Simulation summary

bare W(110) versus amorphous Si₃N₄ with surface densities of 4.3 nm⁻² NH₂ and 4.3 nm⁻² NH, initial uptake of MoCl5 after the inhibitor dichlorodimethylsilane (100 Pa; a full layer wherever it stays), precursor supplied at 10 Pa; transition-state theory on optB88-vdW//r²SCAN+rVV10 (no better than guessing on published processes) (remark: r2SCAN+rVV10 missed its lab check on sticking probabilities; first steps on ideal surfaces, not a film's selectivity; one patch of a glass that a learned potential made; the slab has a lower form; this approach missed its lab check on selectivity; uptake on Si3N4 is rough; uptake on W(110) may be too high); log10 of the uptake rate on W(110) over that on Si3N4 (250 °C) 9.4; log10 of the uptake rate on W(110) over that on Si3N4 (400 °C) 8.7; log10 of the uptake rate on W(110) over that on Si3N4 (550 °C) 8.1